First-principles data

r²SCAN run on Ba8CaTe3O18 [P21/c] finished: ion-clamped dielectric constant = 3.76, lowest optical phonon frequency at Γ = 39 cm-1, ω_max(Γ) with LO–TO splitting = 722 cm-1
PBEsol run on Ga2S3 (gallium sulfide) [C2] finished: ion-clamped dielectric constant = 6.69, lowest optical phonon frequency at Γ = 83 cm-1, ω_max(Γ) with LO–TO splitting = 407 cm-1, summed width of the hyperbolic frequency windows = 106 cm-1 [lab value: Ga2S3 (γ, F-43m): electronic permittivity 5.8 (298 K, infrared reflectivity)]
r²SCAN run on LiYS2 [R-3m] finished: ion-clamped dielectric constant = 5.30, lowest optical phonon frequency at Γ = 141 cm-1, ω_max(Γ) with LO–TO splitting = 361 cm-1, lowest IR-active phonon frequency = 141 cm-1, zero-frequency birefringence = 0.53
r²SCAN run on CaMgP2O7 [C2] finished: ion-clamped dielectric constant = 2.68, lowest optical phonon frequency at Γ = 113 cm-1, ω_max(Γ) with LO–TO splitting = 1240 cm-1